First-principles data

Cd₃ZnS₄ (Cm, monoclinic), uniaxial strain ∥ [100]: -2.4% / DFT-r2SCAN / computed band gap 1.76 eV